DFT results

We ran HSE03 on Sn1 Ti2 in P63/mmc and found that its elastic constant C44 is 59.76 GPa, its Poisson's ratio (Hill average) is 0.265, its longitudinal speed of sound in a polycrystal is 5.791 km/s, its transverse speed of sound in a polycrystal is 3.273 km/s and its elastic Debye temperature is 413.7 K.